Formula, Symmetry, Functional, Crystal density [g cm⁻³], Energy of cohesion [eV per atom]
SnScLaO₅, "Pnma, #62", r2SCAN+rVV10, 5.65, 6.30